Crystal  Space group  Theory  Formation energy referenced to the P$\bar{4}$3m phases of IrRhZnAl and IrRhZnIn [meV atom⁻¹]  Poisson's ratio (Voigt–Reuss–Hill average)  Polycrystalline P-wave velocity [km s⁻¹]  Shear sound speed (polycrystalline) [km s⁻¹]  Debye temperature Θ$_D$ from the average sound velocity [K]
Ir$_4$Rh$_4$Zn$_4$AlIn$_3$  No. 215  DFT-PBEsol  30.86  0.319  4.974  2.567  351.2